DFT results

## MnMgSe₂ (P4̄m2)
HSE results
electron band mass: 0.17 m_0

## beta-acetonitrile (C₂H₃N), at 3 gigapascals
r²SCAN+D3(BJ) results
electron band mass: 0.97 m_0

## C₄H₅IN₂O (P1̄), at 2 gigapascals
HSE06+D3(BJ) results
electron band mass: 1.46 m_0

## Zn₄SnS₃Se₂ (Imm2)
GGA-PBEsol results
remark: doubtful
electron band mass: 1.38 m_0

## CdPb₅SeTe₅ (P3m1)
LAK results
electron band mass: 0.16 m_0

## VS₂H (R3m)
rVV10 results
electron band mass: 1.03 m_0

## C₁₃H₁₀N₄S₅ (C2)
r²SCAN+D3(BJ)-ATM results
electron band mass: 1.52 m_0

## C₂₀H₁₀N₂ (P1̄), at 2 gigapascals
r²SCAN+D3(BJ) results
electron band mass: 2.29 m_0

## Pd₂NaCs₃H₄ (Amm2)
GGA-PBEsol results
electron band mass: 0.29 m_0

## Mg₈SeTe₇ (Pmm2), uniaxial strain ∥ [010]: +1.5%
DFT-LDA results
electron band mass: 0.16 m_0

## AlCs₃F₆ (I4/m)
HSE results
electron band mass: 0.44 m_0

## HgPbBaO₂I₂ (Cm)
vdW-DF-C09 results
remark: doubtful
electron band mass: 0.51 m_0

## AlN (F4̄3m), [110], [001] shear strain component = +4.5%
r²SCAN results
remark: doubtful
electron band mass: 0.37 m_0

## Ag₄Cl₂IBr (Ama2)
GGA-PBEsol results
electron band mass: 0.20 m_0

## Li₄Cl₂IBr (I4̄)
r²SCAN results
electron band mass: 0.48 m_0

## Ga2Se2Te (I41md), +1.5% biaxial strain in the (001) plane
SOGGA results
electron band mass: 0.35 m_0